amorphous In-Ga oxide (In:Ga = 1:5), Ga atom (bonded to 4 O; 2.67 Å from the defect) at interstitial H (charge -1; as a hydroxyl; nearest metals Ga at 2.4 Å, Ga at 2.6 Å, Ga at 2.7 Å, Ga at 2.7 Å and Ga at 2.8 Å) by r2SCAN (remark: not checked against measurements; a learned potential made the glass; metals trap two of the electrons, and in HSE06 such forms are almost never as stable as charge +1; without the cell's charged background, about 0.2 eV higher per unit of positive charge; with the core hole its sign may differ) => initial-state Ga 1s binding-energy shift (relative to its element's mean in the defect-free film) 0.10 eV, initial-state Ga 1s binding-energy shift (relative to the same atom without the defect) -0.26 eV
amorphous GaZnO_x (Ga/Zn = 5/1), Ga atom (bonded to 4 O; to 5 O without the defect; 3.77 Å from the defect) at an O vacancy (charge 0; the missing O was bonded to 3 Ga; nearest metals Ga at 1.5 Å, Ga at 1.8 Å, Ga at 2.4 Å, Zn at 3.2 Å and Ga at 3.5 Å) by r2SCAN (remark: not checked against measurements; a learned potential made the glass; with the core hole its sign may differ) => initial-state Ga 1s binding-energy shift (relative to its element's mean in the defect-free film) 0.18 eV, initial-state Ga 1s binding-energy shift (relative to the same atom without the defect) 0.24 eV
glassy Ga<sub>2</sub>O<sub>3</sub>, Ga atom (bonded to 5 O; 2.70 Å from the defect) at interstitial H (charge +1; as a hydroxyl; nearest metals Ga at 2.4 Å, Ga at 2.4 Å, Ga at 2.5 Å, Ga at 2.5 Å and Ga at 2.6 Å) by r2SCAN (remark: not checked against measurements; a learned potential made the glass; without the cell's charged background, about 0.2 eV higher per unit of positive charge; with the core hole its sign may differ) => initial-state Ga 1s binding-energy shift (relative to its element's mean in the defect-free film) 0.30 eV, initial-state Ga 1s binding-energy shift (relative to the same atom without the defect) 0.23 eV